When WRu2Ni (#123) is calculated with MACE-MPA-0 (machine-learned potential), the Voigt–Reuss–Hill shear modulus is 145.1 GPa, the Hill-averaged Young's modulus is 377.8 GPa, the c11 is 502.2 GPa, the c12 is 213.9 GPa, the c13 is 255.2 GPa and the c33 is 406.6 GPa.

We ran PBEsol on Zn2Sn2Sb3P (#5) and found that its Voigt–Reuss–Hill shear modulus is 26.71 GPa, its Hill-averaged Young's modulus is 68.43 GPa, its highest phonon frequency at q = 0 for the cell used in the calculation is 319.9 cm^-1, its E_mix (ref. ZnSnP2 and ZnSnSb2, both I-42d) is 17.96 meV per atom, its Poisson's ratio (Hill) is 0.281 and its v_L (polycrystal) is 3.974 km s⁻¹.

We ran SevenNet-0 (machine-learned potential) on Cu2ZnGeTe3S (#8) and found that its Voigt–Reuss–Hill shear modulus is 11.58 GPa, its Hill-averaged Young's modulus is 32.34 GPa, its highest phonon frequency at q = 0 for the cell used in the calculation is 276.9 cm^-1, its E_mix (ref. Cu2ZnGeTe4 and Cu2ZnGeS4, both I-42m) is 25.97 meV per atom, its Poisson's ratio (Hill) is 0.396 and its v_L (polycrystal) is 3.488 km s⁻¹.

When Al4NAs2Bi (#82) is calculated with PET-OMAD-S (machine-learned potential), the Voigt–Reuss–Hill shear modulus is 36.14 GPa, the Hill-averaged Young's modulus is 93.83 GPa, the c11 is 112.1 GPa, the c12 is 61.47 GPa, the c13 is 60.94 GPa and the c33 is 107.2 GPa.

We ran PET-OMat-S (machine-learned potential) on CaCu2GaSi (I4mm) and found that its Voigt–Reuss–Hill shear modulus is 32.79 GPa, its Hill-averaged Young's modulus is 86.21 GPa, its c11 is 139.0 GPa, its c12 is 24.43 GPa, its c13 is 63.79 GPa and its c33 is 117.0 GPa.

We ran SevenNet-0 (machine-learned potential) on KAgPbF6 (#149) and found that its Voigt–Reuss–Hill shear modulus is 7.72 GPa, its Hill-averaged Young's modulus is 21.01 GPa, its c11 is 41.57 GPa, its c12 is 28.72 GPa, its c13 is 17.82 GPa and its c33 is 27.30 GPa.

We ran r²SCAN on MgCd2S3 (#119) and found that its Voigt–Reuss–Hill shear modulus is 18.32 GPa, its Hill-averaged Young's modulus is 49.95 GPa, its c11 is 92.16 GPa, its c12 is 37.23 GPa and its c13 is 54.22 GPa.

When Cs6AgAu3I2 (#107) is calculated with MACE-MPA-0+D3(BJ) (machine-learned potential), the Voigt–Reuss–Hill shear modulus is 7.49 GPa, the Hill-averaged Young's modulus is 18.90 GPa, the highest phonon frequency at q = 0 for the cell used in the calculation is 78.46 cm^-1, the E_mix (ref. Cs3Au2I and Cs3Ag2I, both P4/mmm) is 0.732 meV per atom, the Poisson's ratio (Hill) is 0.261 and the v_L (polycrystal) is 1.985 km s⁻¹.

We ran MACE-MPA-0 (machine-learned potential) on Pb2BiNbO6 (#12) and found that its Voigt–Reuss–Hill shear modulus is 36.76 GPa, its Hill-averaged Young's modulus is 99.72 GPa, its Poisson's ratio (Hill) is 0.356, its v_L (polycrystal) is 4.360 km s⁻¹, its transverse elastic wave velocity in the polycrystal is 2.059 km s⁻¹ and its Debye temperature from elastic wave velocities is 276.3 K.

We ran PET-MAD-S 1.6 (machine-learned potential) on Y3Au2Ge (#123) and found that its Voigt–Reuss–Hill shear modulus is 20.00 GPa, its Hill-averaged Young's modulus is 55.14 GPa, its c11 is 91.09 GPa, its c12 is 72.64 GPa, its c13 is 60.30 GPa and its c33 is 113.7 GPa.

We ran MACE-MPA-0 (machine-learned potential) on CdHg2Zn2Te5 (#119) and found that its Voigt–Reuss–Hill shear modulus is 15.46 GPa, its Hill-averaged Young's modulus is 40.85 GPa, its c11 is 63.62 GPa, its c12 is 17.92 GPa, its c13 is 32.21 GPa and its c33 is 51.79 GPa.

When Sn5SSe3Te (#160) is calculated with PBEsol, the Voigt–Reuss–Hill shear modulus is 31.61 GPa, the Hill-averaged Young's modulus is 79.52 GPa, the c11 is 95.97 GPa, the c12 is 27.84 GPa, the c13 is 42.01 GPa and the c33 is 76.58 GPa.

We ran MACE-MPA-0 (machine-learned potential) on MgZnPb2As4 (I-4) and found that its Voigt–Reuss–Hill shear modulus is 13.13 GPa, its Hill-averaged Young's modulus is 36.24 GPa, its c11 is 59.70 GPa, its c12 is 42.48 GPa, its c13 is 45.11 GPa and its c33 is 68.71 GPa.

We ran PET-OMat-S (machine-learned potential) on Zn5NiO6 (#12) and found that its Voigt–Reuss–Hill shear modulus is 61.46 GPa, its Hill-averaged Young's modulus is 164.0 GPa, its Poisson's ratio (Hill) is 0.334, its v_L (polycrystal) is 6.103 km s⁻¹, its transverse elastic wave velocity in the polycrystal is 3.048 km s⁻¹ and its Debye temperature from elastic wave velocities is 471.4 K.

When Hf2ZrN4 (#12) is calculated with SevenNet-l3i5 (machine-learned potential), the Voigt–Reuss–Hill shear modulus is 98.49 GPa, the Hill-averaged Young's modulus is 248.8 GPa, the highest phonon frequency at q = 0 for the cell used in the calculation is 679.9 cm^-1, the E_mix (ref. Hf3N4 and Zr3N4, both C2/m) is -3.550 meV per atom, the Poisson's ratio (Hill) is 0.263 and the v_L (polycrystal) is 5.880 km s⁻¹.

When SrInSnH (#156) is calculated with MACE-MPA-0 (machine-learned potential), the Voigt–Reuss–Hill shear modulus is 21.68 GPa, the Hill-averaged Young's modulus is 54.52 GPa, the c11 is 79.04 GPa, the c12 is 34.28 GPa, the c13 is 21.64 GPa and the c33 is 43.79 GPa.

We ran EAM (force field) on Au5Ni (#123) and found that its Voigt–Reuss–Hill shear modulus is 31.44 GPa, its Hill-averaged Young's modulus is 88.53 GPa, its c11 is 213.5 GPa, its c12 is 124.2 GPa, its c13 is 149.9 GPa and its c33 is 171.6 GPa.

We ran PBEsol on LiIrTe2 (#164) and found that its Voigt–Reuss–Hill shear modulus is 37.21 GPa, its Hill-averaged Young's modulus is 91.02 GPa, its c11 is 156.8 GPa, its c12 is 54.44 GPa, its c13 is 33.54 GPa and its c33 is 44.20 GPa.

When TiCo5 (#189) is calculated with PET-OMat-S (machine-learned potential), the Voigt–Reuss–Hill shear modulus is 72.53 GPa, the Hill-averaged Young's modulus is 190.2 GPa, the c11 is 264.4 GPa, the c12 is 138.8 GPa, the c13 is 95.18 GPa and the c33 is 320.4 GPa.

When AgGaP2Se5S (#1) is calculated with PET-OMat-S+D3(BJ) (machine-learned potential), the Voigt–Reuss–Hill shear modulus is 13.68 GPa, the Hill-averaged Young's modulus is 35.34 GPa, the highest phonon frequency at q = 0 for the cell used in the calculation is 512.6 cm^-1, the E_mix (ref. AgGaP2S6 and AgGaP2Se6, both C2) is 1.557 meV per atom and the Poisson's ratio (Hill) is 0.291.

We ran PBEsol on BaReF6 (#148) and found that its Voigt–Reuss–Hill shear modulus is 7.18 GPa, its Hill-averaged Young's modulus is 14.96 GPa, its c11 is 15.01 GPa, its c12 is -5.17 GPa, its c13 is 4.63 GPa and its c33 is 15.76 GPa.

When LiIrSe2 (P-3m1) is calculated with SevenNet-l3i5 (machine-learned potential), the Voigt–Reuss–Hill shear modulus is 17.93 GPa, the Hill-averaged Young's modulus is 48.02 GPa, the c11 is 104.9 GPa, the c12 is 47.85 GPa, the c13 is 28.33 GPa and the c33 is 57.65 GPa.

We ran PBEsol on ordered Ge0.25Sn0.75O2 (#12) and found that its Voigt–Reuss–Hill shear modulus is 95.48 GPa, its Hill-averaged Young's modulus is 246.4 GPa, its Poisson's ratio (Hill) is 0.290, its v_L (polycrystal) is 6.940 km s⁻¹ and its transverse elastic wave velocity in the polycrystal is 3.771 km s⁻¹.

We ran PET-OMat-S (machine-learned potential) on Cu2AuSbSe4 (#121) and found that its Voigt–Reuss–Hill shear modulus is 16.86 GPa, its Hill-averaged Young's modulus is 46.17 GPa, its c11 is 73.33 GPa, its c12 is 51.91 GPa, its c13 is 52.08 GPa and its c33 is 70.45 GPa.